Task: estimate the GGA-PBE result for Hf₃P₂SeS₂ (space group Amm2, no. 38) (remark: doubtful: the cell and its end members may not have kept one structure).
Answer: energy of mixing from Hf3P2S3 and Hf3P2Se3 in the P-62m structure 0.216 meV/atom